Simulation summary

| Compound | Space group | Method | Remark | Formation enthalpy [eV atom⁻¹] | experimental value |
|---|---|---|---|---|---|
| CdBe3S2Te2 | R3m | vdW-DF-cx | - | -0.52 | - |
| SnSiO4 | P-6m2 | MACE-MPA-0 (machine-learned potential) | - | -2.14 | - |
| Cu3Cd3S5Se | Cm | PET-OMat-S (machine-learned potential) | - | -0.33 | - |
| ordered MgIn0.5Al1.5O4 | Cm | SCAN | doubtful: it includes the strain energy of another functional's geometry | -2.97 | - |
| AlIn4NP4 | R3m | PBEsol+D3 | doubtful: it includes the strain energy of another functional's geometry | -0.12 | - |
| WZrO2 | P-6 | WC | doubtful: it includes the strain energy of another functional's geometry | -1.55 | - |
| ScAgCs2Cl6 | P-3m1 | DFT (PBE) | - | -2.03 | - |
| sodium thioarsenite | R3c | SevenNet-0 (machine-learned potential) | - | -0.85 | - |
| trinickel silicide | Fm-3m | DFT (PBEsol) | - | -0.45 | Ni3Si (Pm-3m): formation enthalpy = -149.1 kJ/mol (298 K) |
| zinc-blende hafnium nitride | - | DFT (PBEsol) | - | -1.60 | HfN (NaCl type, Fm-3m): formation enthalpy = -369.4 kJ/mol |
| NaScRu2O6 | I-42m | SevenNet-l3i5 (machine-learned potential) | - | -1.55 | - |
| ZrAl2BaO6 | P4/mmm | DFT (PBE) | - | -2.80 | - |
| InCoBaF7 | C2/c | PBE+U | - | -3.10 | - |
| HfPbIn2O4 | P-3m1 | r2SCAN meta-GGA | doubtful: it relaxed to a cell whose proportions differ from the given one's by over 8% | -1.73 | - |
| NbTi | Pmm2 | DFT (PBEsol) | - | 0.12 | - |
| Cd2BeTe3 | P3m1 | LAK | - | -0.44 | - |